Simulation summary

DFT-r2SCAN predicts that the (102) tetragonal La1 N2 Ti1 surface (space group P4/nmm, No. 129) has a surface energy of 1.25 J/m². r2SCAN+rVV10 gives monoclinic Ge1 S1 Te1 (space group P21/c, No. 14) an energy of formation of -0.18 eV per atom. DFT-r2SCAN predicts that Ti4Mn6AlGe (space group P-3m1) has a volume of 14.3 Å³ per atom. DFT-r2SCAN predicts that tetragonal Co1 Sn1 (space group P4/nmm, No. 129) has a net moment of 0.81 μB per atom.